{"formula": "MgBe5S2Te4", "sg": "P3m1", "case": "under uniaxial strain of +3% in the [0001] direction, other dimensions fixed", "xc": "r2SCAN meta-GGA", "remark": "without LO-TO splitting", "highest Γ-point phonon frequency [1/cm]": 579}
{"formula": "BaMgO2", "sg": "P3121", "xc": "SevenNet-0 (machine-learned potential)", "remark": "without LO-TO splitting", "highest Γ-point phonon frequency [1/cm]": 596}
{"formula": "PdSbSe", "sg": "Pmn21", "xc": "DFT (PBEsol)", "remark": "without LO-TO splitting", "highest Γ-point phonon frequency [1/cm]": 199}
{"formula": "MoCd4", "sg": "Im-3m", "xc": "HSE06 hybrid DFT", "remark": "without LO-TO splitting", "highest Γ-point phonon frequency [1/cm]": 205}